Calculations on the elementary step Mo(C₂H₅)F* + * → MoF* + C₂H₅* on Mo(110) with r²SCAN+rVV10//rev-vdW-DF2 (remark: this method puts whole depositions too far uphill) yield a ΔE_rxn (species adsorbed separately) of -0.03 eV. Calculations on the reaction O-H* + HfCp(NMe2)3 → O-Hf(C5H5)(NMe2)2* + HNMe2 (HfCp(NMe2)3 = (cyclopentadienyl)tris(dimethylamido)hafnium) at a full inhibitor layer of (dimethylamino)trimethylsilane (bound by SiMe3(NMe2) + H* → SiC3H9* + C2H7N; 2.8 per nm²) on a-SiO₂ with an OH site density of 4.1 sites/nm² (slab cell with a surface area of 1.45 nm²) with HSE06-D3(BJ)//r²SCAN+rVV10 (remark: not checked against measurements; a spectator ligand has slipped on or left its metal; one patch of a glass that a learned potential made; the slab has a lower form) yield a reaction energy with the products still adsorbed, referenced to the separated reactants of 1.21 eV. Calculations on the reaction Hf(MeCp)2Me(OMe) → Hf(MeCp)2(OMe)* + Me* (Hf(MeCp)2Me(OMe) = methoxo(methyl)bis(methylcyclopentadienyl)hafnium) on a-HfO₂ with an OH site density of 6.7 sites/nm² (slab cell with a surface area of 1.19 nm²) with HSE06-D3(BJ)//r²SCAN+rVV10 (remark: not checked against measurements; one patch of a glass that a learned potential made; other bonds change too) yield a reaction energy with the products still adsorbed, referenced to the separated reactants of -1.23 eV. With r²SCAN+rVV10, we obtain for the reaction HfCp2Cl2 → Hf(C5H5)2Cl* + Cl* (HfCp2Cl2 = dichlorobis(cyclopentadienyl)hafnium) at a full inhibitor layer of bis(dimethylamino)dimethylsilane (bound by SiMe2(NMe2)2 → SiC6H17N2* + ½ H2; 1.9 per nm²) on clean (0001) facet of Ru (slab cell with a surface area of 1.57 nm²) (remark: not checked against measurements; a product has no bond to the surface, and might desorb; the inhibitors move aside, over an unknown barrier) a reaction energy with the products still adsorbed, referenced to the separated reactants of 0.26 eV. Calculations on the reaction Ru(C6H6)(chd) → Ru(C6H6)* + chd (Ru(C6H6)(chd) = (benzene)(1,3-cyclohexadiene)ruthenium) at a full inhibitor layer of acetic acid (bound by AcOH + NH2* → C2H3O2* + NH3; 4.3 per nm²), less one molecule per cell, on a-Si₃N₄ with an areal density of 4.3 per nm² for NH₂ and 4.3 per nm² for NH (slab cell with a surface area of 1.16 nm²) with rev-vdW-DF2//r²SCAN+rVV10 (remark: not checked against measurements; its edge-sharing tetrahedra may be unusually reactive; one patch of a glass that a learned potential made; the slab has a lower form) yield a reaction energy between isolated reactants and isolated products of 1.94 eV. Calculations on the reaction HfCp(NMe2)3 → C11H22HfN3* + H* (by C-H scission; HfCp(NMe2)3 = (cyclopentadienyl)tris(dimethylamido)hafnium) at a full inhibitor layer of 2,2,6,6-tetramethyl-3,5-heptanedione (enol) (bound by Hthd → C11H19O2* + ½ H2; 1.3 per nm²) on clean (111) facet of Cu (slab cell with a surface area of 1.48 nm²) with optB88-vdW//r²SCAN+rVV10 (remark: not checked against measurements; a product has no bond to the surface, and might desorb; the inhibitors move aside, over an unknown barrier) yield a reaction energy with the products still adsorbed, referenced to the separated reactants of -0.18 eV. Calculations on the reaction CpH* → (Cp)* + H* on Si-terminated MnP-type RhSi(011) (axes b < a < c) with r²SCAN+rVV10//rev-vdW-DF2 (remark: not checked against measurements) yield a ΔE_rxn (species adsorbed separately) of 0.51 eV. With RPBE//rev-vdW-DF2, we obtain for the reaction Ti(CH3CH(CH3)O)4(NH)* → Ti(CH3CH(CH3)O)3(NH)* + CH3CH(CH3)O* on N/Ti-terminated TiN(100) (remark: this method puts whole depositions too far uphill) a ΔE_rxn (species adsorbed separately) of -0.20 eV. Calculations on the reaction CH3C(CH)CH2* → CH2C(CH)CH2* + H* on Al/Ir-terminated IrAl(110) with optB88-vdW//rev-vdW-DF2 (remark: not checked against measurements) yield a ΔE_rxn (species adsorbed separately) of 0.39 eV. With RPBE//rev-vdW-DF2, we obtain for SiBrN(CH₃)₂* → SiN(CH₃)₂* + Br* on the Si-terminated tetragonal WSi₂(112) surface (remark: not checked against measurements) a ΔE_rxn (species adsorbed separately) of -0.27 eV. Calculations on the reaction Hf(NMe2)4 → Hf(NMe2)3* + NMe2* (Hf(NMe2)4 = tetrakis(dimethylamido)hafnium) at a full inhibitor layer of ethanol (bound by EtOH → C2H5O* + ½ H2; 6.7 per nm²) on bare W(110) (1.48 nm² cell) with optB88-vdW//r²SCAN+rVV10 (remark: not checked against measurements; a product has no bond to the surface, and might desorb; the inhibitors move aside, over an unknown barrier) yield a reaction energy with the products still adsorbed, referenced to the separated reactants of 1.99 eV. With optB88-vdW//rev-vdW-DF2, we obtain for MoO₂Cl₂(ads) → MoOCl₂(ads) + O(ads) on tetragonal MoSi₂(110) (Mo/Si termination) (remark: this method puts whole depositions too far uphill) a ΔE_rxn (species adsorbed separately) of -0.31 eV. With HSE06-D3(BJ)//r²SCAN+rVV10, we obtain for the reaction O-H* + HfCp(OMe)3 → O-Hf(C5H5)(OMe)2* + MeOH (HfCp(OMe)3 = (cyclopentadienyl)trimethoxohafnium) on hydroxylated monoclinic ZrO2(-111), with 4.5 bridging OH per nm² (1.33 nm² cell) (remark: not checked against measurements) a reaction energy with the products still adsorbed, referenced to the separated reactants of -3.38 eV, a reaction energy between isolated reactants and isolated products of -2.84 eV and a desorption energy E_des of the gas-phase product of 0.53 eV. With r²SCAN+rVV10//rev-vdW-DF2, we obtain for the reaction H2* → 2 H* on Ir(111) precovered with 1.2 (MeCp) per nm² (lateral cell area: 1.61 nm²) (remark: not checked against measurements) a ΔE_rxn (species adsorbed separately) of -0.98 eV. Calculations on the reaction Si-H* + Si3H8 → Si-SiH2(SiH3)* + SiH4 on H-terminated Si(100)-(2×1), one H per surface dimer atom (slab cell with a surface area of 1.18 nm²) with HSE06-D3(BJ)//r²SCAN+rVV10 (remark: not checked against measurements) yield a reaction energy with the products still adsorbed, referenced to the separated reactants of -0.64 eV, a reaction energy between isolated reactants and isolated products of -0.45 eV and a desorption energy E_des of the gas-phase product of 0.19 eV. Calculations on P2* dissociation into 2 P* on the Al/Sc-terminated Al₃Sc(111) surface with optB88-vdW//rev-vdW-DF2 (remark: not checked against measurements) yield a ΔE_rxn (species adsorbed separately) of -0.64 eV. With rev-vdW-DF2, we obtain for the reaction SiI4* → SiI3* + I* on Si-terminated C54-TiSi2(111) (remark: not checked against measurements) a ΔE_rxn (species adsorbed separately) of -1.30 eV. Calculations on the reaction Si-H + CH3OH → Si-OCH3 + H2 of one molecule with one Si-H bond in amorphous SiN:H containing 20 at.% hydrogen (modeled as Si₄₄N₆₂H₂₆) (at one typical bond of length 1.47 Å, where the Si under attack is bound to H at 1.47 Å and three N at 1.69, 1.70 and 1.71 Å, and the departing H to 1 Si) with r²SCAN on r²SCAN+rVV10 geometries (remark: the same calculation in r2SCAN+rVV10 missed its lab check on reaction energies; the glass is a bond-switching model) yield a net reaction energy (zero at infinitely separated molecule and glass, byproduct evolved as free gas, exothermic negative) of -0.17 eV. With optB88-vdW//rev-vdW-DF2, we obtain for CH₃CH(a) → CH₃(a) + CH(a) at the Si-terminated NiSi₂(111) surface (remark: not checked against measurements) a ΔE_rxn (species adsorbed separately) of -0.13 eV. With rev-vdW-DF2//r²SCAN+rVV10, we obtain for the etch step *CoI + *I → CoI2(g) (the Co is an adatom, and takes I from the terrace) on Co(0001) with 4.8 I per nm² on its terrace (0.84 nm² cell) (remark: not checked against measurements; another form of the site takes a further ligand with no barrier; other bonds change too) a reaction energy to the adsorbed products, before desorption of -0.34 eV.